With PBEsol, we obtain for the (100) Sc2Ni2In surface in P4/mbm (7.1 Å thick layer) an E_surf of 1.64 J m-2.